Calculated properties

monoclinic HfO2 (space group P21/c), interstitial C, net spin 1 μB at charge -1 and 0 μB at charge -2, in a metastable form at charge -1 / r2SCAN meta-GGA (remark: one charge is never the lowest (negative U); the host also self-traps holes; such values missed their lab check) / emission width at 0 K (hole capture at charge -2) 0.50 eV
β-Si3N4 (space group P63/m), Rh on Si's site, net spin 0 μB at charge +1 and 1 μB at charge 0 / r2SCAN meta-GGA (remark: such values missed their lab check) / emission width at 0 K (electron capture at charge +1) 0.51 eV
AlN, substitutional Zn impurity at the Al site (Zn_Al), net spin 1 μB at charge 0 and 0 μB at charge -1 / r2SCAN meta-GGA (remark: such values missed their lab check) / emission width at 0 K (electron capture at charge 0) 0.47 eV
4H-SiC (space group P63mc), interstitial Mo, net spin 2 μB at charge +2 and 1 μB at charge +1 / HISS (remark: the spin is unsure; such values missed their lab check) / emission width at 0 K (electron capture at charge +2) 0.40 eV
InGaZnO4 (space group P2/m), substitutional Os impurity at the Ga site (Os_Ga), with its cations ordered, net spin 1 μB at charge +2 and 0 μB at charge +1 / HISS (remark: the spin is unsure; such values missed their lab check) / emission width at 0 K (hole capture at charge +1) 0.51 eV
monoclinic Ga2O3, substitutional Pt impurity at the Ga site (Pt_Ga), on the Ga site with 6 O neighbours at a mean 2.00 Å, net spin 1 μB at charge 0 and 0 μB at charge -1 / HISS (remark: the host also self-traps holes; such values missed their lab check) / emission width at 0 K (hole capture at charge -1) 0.59 eV
GaN, substitutional Rh impurity at the Ga site (Rh_Ga), net spin 0 μB at charge +2 and 1 μB at charge +1 / r2SCAN meta-GGA (remark: such values missed their lab check) / emission width at 0 K (electron capture at charge +2) 0.40 eV
zincblende SiGe (space group F-43m), C interstitial (C_i), an ordered alloy, net spin 0 μB at charge 0 and 1 μB at charge -1 / HSE06 hybrid DFT (remark: such values missed their lab check) / emission width at 0 K (electron capture at charge 0) 0.03 eV / emission width at 0 K (hole capture at charge -1) 0.13 eV
α-quartz SiO2 (space group P3_221), defect pair of a substitutional Hf impurity at the Si site and an O vacancy (Hf_Si–V_O), net spin 0 μB at charge 0 and 1 μB at charge -1 / DD-r2SCAN (remark: the same atoms are lower as another defect; such values missed their lab check) / emission width at 0 K (hole capture at charge -1) 0.61 eV
Si, substitutional Pt dopant (Pt_Si), net spin 0 μB at charge +2 and 1 μB at charge +1 / HISS (remark: such values missed their lab check) / emission width at 0 K (electron capture at charge +2) 0.12 eV
alpha-Al2O3, substitutional Ir impurity at the Al site (Ir_Al), net spin 1 μB at charge -1 and 2 μB at charge -2 / DD-r2SCAN (remark: one charge is never the lowest (negative U); the spin is unsure; such values missed their lab check) / emission width at 0 K (hole capture at charge -2) 0.69 eV
Ge, substitutional Y dopant (Y_Ge), net spin 0 μB at charge +1 and 1 μB at charge 0 / HISS (remark: it has rearranged away from the named sites; one charge is never the lowest (negative U); such values missed their lab check) / emission width at 0 K (electron capture at charge +1) 0.08 eV / emission width at 0 K (hole capture at charge 0) 0.06 eV